Simulation summary

Task: estimate the PBEsol ΔSCF on r2SCAN+rVV10 geometries result for a surface Mo atom (bonded to 10 Mo, and to Zn of the adsorbate; level with the adsorbate-free surface's top heavy atom; one of 3 alike) beside reacted ZnMe2 (split into CH3Zn (on Mo) and CH3 (on Mo)) on Mo(110) (clean surface) (adsorption density 0.89 nm⁻²) (remark: its lab check passed, but had no case like this; other products may be lower).
Answer: Mo 3d5/2 binding energy (referenced to the Fermi level, calibrated to one measured line) 227.63 eV and ΔBE(Mo 3d5/2) vs. the substrate peak -0.27 eV